PBEsol (partly with r²SCAN force constants) + T-matrix and Boltzmann transport predicts that a gold-on-gallium substitution in beta-gallium oxide (neutral defects on octahedrally coordinated Ga sites at 1×10²⁰ cm⁻³) (remark: the same calculation in r2SCAN missed its lab check; the longest shear waves are probably too slow) has a mean phonon-defect scattering rate at 1 THz (mass perturbation only) of 0.38 ns⁻¹.

HSE06 (partly with r²SCAN force constants) + T-matrix and Boltzmann transport gives a niobium-on-gallium substitution in indium gallium zinc oxide [R3m, no. 160] (ordered model, q = +2, n_def = 1×10²⁰ cm⁻³, without phonon-carrier scattering) (remark: the same calculation in r2SCAN missed its lab check on dopants that give free carriers; the real, disordered material conducts heat much less well) a mean phonon-defect scattering rate at 1.5 THz (mass perturbation only) of 0.061 ns⁻¹.

PBEsol (partly with r²SCAN force constants) + T-matrix and Boltzmann transport predicts that a phosphorus-on-nitrogen substitution in β-silicon nitride [P63/m, no. 176] (6h N site, q = -2, P off-site, no free-carrier scattering, 1×10²⁰ cm⁻³) (remark: the same calculation in r2SCAN missed its lab check on dopants that give free carriers; this method makes the pure crystal's conductivity far too high) has a mean phonon-defect scattering rate at 2 THz (mass perturbation only) of 0.064 ns⁻¹, a mean phonon-defect scattering rate at 3 THz (mass perturbation only) of 0.53 ns⁻¹, a mean phonon-defect scattering rate at 4 THz (mass perturbation only) of 1.4 ns⁻¹, a mean phonon-defect scattering rate at 6 THz (mass perturbation only) of 30 ns⁻¹, a mean phonon-defect scattering rate at 8 THz (mass perturbation only) of 33 ns⁻¹ and a mean phonon-defect scattering rate at 12 THz (mass perturbation only) of 23 ns⁻¹.

PBEsol (partly with r²SCAN force constants) + T-matrix and Boltzmann transport predicts that a gold-on-indium substitution in bixbyite indium oxide (In(S6) site, charge q = 0, n_def = 1e20 cm⁻³) (remark: the same calculation in r2SCAN missed its lab check) has a mean phonon-defect scattering rate at 0.5 THz (mass perturbation only) of 0.0090 ns⁻¹, a mean phonon-defect scattering rate at 1 THz (mass perturbation only) of 0.17 ns⁻¹, a mean phonon-defect scattering rate at 1.5 THz (mass perturbation only) of 1.2 ns⁻¹, a mean phonon-defect scattering rate at 2 THz (mass perturbation only) of 7.2 ns⁻¹, a mean phonon-defect scattering rate at 3 THz (mass perturbation only) of 30 ns⁻¹ and a mean phonon-defect scattering rate at 4 THz (mass perturbation only) of 27 ns⁻¹.

r²SCAN + T-matrix and Boltzmann transport predicts that a carbon-on-indium substitution in zincblende indium phosphide [F-43m, no. 216] (charge state -1, off-center C, free-carrier scattering neglected, defect concentration 1×10²⁰ cm⁻³) (remark: this method missed its lab check on dopants that give free carriers; rough, as its electronic state depends on the k-points) has a mean phonon-defect scattering rate at 0.5 THz (mass perturbation only) of 0.039 ns⁻¹, a mean phonon-defect scattering rate at 1 THz (mass perturbation only) of 0.68 ns⁻¹, a mean phonon-defect scattering rate at 1.5 THz (mass perturbation only) of 4.1 ns⁻¹, a mean phonon-defect scattering rate at 2 THz (mass perturbation only) of 17 ns⁻¹ and a mean phonon-defect scattering rate at 3 THz (mass perturbation only) of 95 ns⁻¹.